Calculated properties

crystal  space group  system  method  nearest-neighbor distance of Zr at the dislocation core [Å]  net charge of Zr at the dislocation core from Löwdin population analysis [e]  core-centre distance of the minimum-energy site [Å]  ΔV/V (Voronoi) of its most favorable site in the clean core [%]
cubic rhodium  #225  Zr solute substituting for Rh at the edge dislocation with Burgers vector 1/2⟨110⟩, Burgers vector 1/2⟨110⟩, line along ⟨112⟩, glide plane (111), one defect per 9.3 Å of line  PBEsol  2.62  0.19  3.0  6.7